Simulation summary

zinc-blende SiGe in F-43m, +2.4% biaxial strain in the (110) plane; PET-MAD-S 1.6 (machine-learned potential); strain energy per atom: 13.09 meV per atom; mean in-plane stress (negative in compression): 3.892 GPa
rhombohedral Na2ClBr in R-3m, (10-10) biaxial strain, ε = +2%; PBE+D3(BJ); strain energy per atom: 2.563 meV per atom; mean in-plane stress (negative in compression): 0.832 GPa